Computed values

## interstitial nitrogen just below the aluminum-terminated (001) surface of θ-phase CuAl₂, weakest-bound N at 9.6 atoms/nm² (7/cell), most stable site at 2.15–5 Å depth, others still adsorbed
rev-vdW-DF2 results
remark: this method missed its lab check on pure metals; the layer reconstructs the surface, and other reconstructions may be lower; a whole plane shifted sideways, so it may depend on the slab's size; metastable, as a structure with another adatom moved lies lower; reference state: metastable, as a structure with another adatom moved lies lower
energy referenced to nitrogen adsorbed on the surface: -0.35 eV

## subsurface interstitial N under the Co/Si-terminated CoSi(100) surface, the most weakly bound atom of an adsorbed layer of 10.3 N atoms/nm² (8 per cell), with the others left on the surface, most stable site up to 2.15 Å deep
r²SCAN+rVV10 on rescaled rev-vdW-DF2 geometries results
remark: the same calculation in rev-vdW-DF2 missed its lab check on pure metals; the slab may have a lower magnetic state; metastable, as a structure with a displaced host atom lies lower; reference state: metastable, as a structure with another adatom moved lies over 1 eV lower
energy referenced to nitrogen adsorbed on the surface: -0.19 eV